First-principles data

HSEsol predicts that Ca4CdO5 (C2/m) has an enthalpy of formation of -2.7 eV/atom. DFT-r2SCAN gives monoclinic TiNbN2 (titanium niobium nitride) (No. 12) an enthalpy of formation of -1.6 eV/atom. r²SCAN+rVV10 predicts that CaZrBi2 (P-3m1) has an enthalpy of formation of -0.7 eV/atom. DFT-r2SCAN predicts that Pr8CoV3O16(AsO4)4 (I-42m) has an enthalpy of formation of -2.7 eV/atom. DFT-r2SCAN predicts that orthorhombic ordered W0.5Mo0.5Pt2 (No. 47) has an enthalpy of formation of -0.4 eV/atom. DFT-r2SCAN predicts that orthorhombic BaI2 (Pnma) has an enthalpy of formation of -2.1 eV/atom. In experiments on it, the formation enthalpy is -140 kcal/mol. DFT-HSE06 predicts that hexagonal Ho2Ac(OH)9 (No. 176) has an enthalpy of formation of -2.0 eV/atom. DFT-HSE06 predicts that LaWN3 (Pca21) has an enthalpy of formation of -1.0 eV/atom. DFT-r2SCAN gives trigonal Ta3C2 (tantalum carbide) (No. 164) an enthalpy of formation of -0.7 eV/atom. r²SCAN+rVV10 gives orthorhombic KBa2AsO (No. 62) an enthalpy of formation of -1.7 eV/atom. r²SCAN+U predicts that monoclinic BiCuO2 (bismuth copper oxide) (No. 11) has an enthalpy of formation of -1.1 eV/atom. DFT-r2SCAN predicts that orthorhombic Th5Pt2In4 intermetallic (No. 55) has an enthalpy of formation of -0.8 eV/atom. DFT-r2SCAN gives tetragonal Fe3Ni intermetallic (No. 129) an enthalpy of formation of 0.0 eV/atom. DFT-r2SCAN gives trigonal Cs2PbW3O12 (cesium lead tungsten oxide) (No. 165) an enthalpy of formation of -2.1 eV/atom. DFT-r2SCAN gives hexagonal Hf2ZrPbB5 (hafnium zirconium lead boride) (No. 187) an enthalpy of formation of -0.9 eV/atom. DFT-r2SCAN gives K4In4Ta5W3O24 (R3m) an enthalpy of formation of -2.4 eV/atom.